{"compound": "Ba₂MgZn₃Ga₄", "space_group": "#115", "system": "neutral Zn-site vacancy (V_Zn) (5-fold site), cell size N_atoms = 30", "method": "r2SCAN", "DOS within ~0.4 eV of EF [states/eV per atom]": 0.501}
{"compound": "Rh₅Ge₃", "space_group": "#55", "method": "r2SCAN", "volume per atom [Å³ per atom]": 14.2}
{"compound": "Ta₂NbSi₂", "space_group": "#127", "method": "PET-OMAD-S (machine-learned potential)", "second-order elastic constant C44 [GPa]": 120.3, "maximum zone-centre vibrational frequency of the computational cell [cm⁻¹]": 465.3, "mixing energy relative to Nb₃Si₂ and Ta₃Si₂ in the P4/mbm structure [meV/atom]": 10.49, "Poisson's ratio νH in the Hill approximation": 0.264, "speed of sound (longitudinal, polycrystalline) [km s⁻¹]": 5.546, "vt (polycrystal) [km s⁻¹]": 3.140}
{"compound": "CsRbNp2Cu2S6", "space_group": "Amm2", "method": "MACE-MPA-0 (machine-learned potential)", "shear modulus (VRH average) [GPa]": 18.29, "E_Hill [GPa]": 45.47, "maximum zone-centre vibrational frequency of the computational cell [cm⁻¹]": 271.3, "mixing energy relative to CsNpCuS₃ and RbNpCuS₃ in the Cmcm structure [meV/atom]": 1.756, "Poisson's ratio νH in the Hill approximation": 0.243, "speed of sound (longitudinal, polycrystalline) [km s⁻¹]": 3.181}
{"compound": "ordered AlP₀.₆₂₅As₀.₃₇₅", "space_group": "#8", "method": "PET-OMat-S (machine-learned potential)", "compression modulus [GPa]": 76}
{"compound": "FrRbK₂Br₂Cl₂", "space_group": "#10", "method": "LAK", "remark": "doubtful: it includes the strain energy of another functional's geometry", "enthalpy of formation [eV/atom]": -2.17}
{"compound": "CuInSTe", "space_group": "#9", "system": "Sb incorporated on the Te sublattice (Sb_Te), 1/8 substitution", "method": "SCAN+rVV10", "remark": "doubtful: it includes the strain energy of another functional's geometry", "energy of substitution [eV]": 0.95}
{"compound": "Ta₂NbMoSe₈", "space_group": "#44", "system": "neutral Se-site vacancy (V_Se) (site 4 of 4), cell size N_atoms = 24", "method": "HSE06", "DOS within ~0.4 eV of EF [states/eV per atom]": 0.295}
{"compound": "InGa₆As₇", "space_group": "#119", "system": "neutral In on the As site (In_As) (site 1 of 4), cell size N_atoms = 28", "method": "r2SCAN", "remark": "doubtful", "total spin magnetic moment of the cell [Bohr magnetons]": 0.483, "largest local spin magnetic moment μ_spin [Bohr magnetons]": 0.064}
{"compound": "Zr₂Ti₃VC₆", "space_group": "#123", "system": "Ta incorporated on the Zr sublattice (Ta_Zr), 1/8 substitution", "method": "HSE06", "energy of substitution [eV]": -0.58}
{"compound": "MgTiIrPt(100) slab", "space_group": "#119", "system": "d_slab = 4.1 Å", "method": "PBEsol", "E_vac − EF [eV]": 4.26}
{"compound": "YScCS", "space_group": "#186", "method": "PET-OMat-S (machine-learned potential)", "second-order elastic constant C44 [GPa]": 76.10, "Poisson's ratio νH in the Hill approximation": 0.216, "speed of sound (longitudinal, polycrystalline) [km s⁻¹]": 7.087, "vt (polycrystal) [km s⁻¹]": 4.264, "elastic-constant Debye temperature TD [K]": 542.8}